First-principles data

r2SCAN+rVV10 gives a short-circuited RuAl(001)/Ga0.67Sc0.33N(0001)/RuAl(001) capacitor with a wurtzite film and Ru-terminated electrodes (8 cation planes thick, ordered alloy with zigzag chains of the rarer cation, CsCl-type RuAl strained to fit the film, single domain, planes counted from the interface that the polarization points away from) (remark: not checked against measurements; an interface reacted) a layer-averaged cation Bader charge (cation layer 7) of 1.63 e and a layer-averaged cation Bader charge (cation layer 8) of 1.33 e.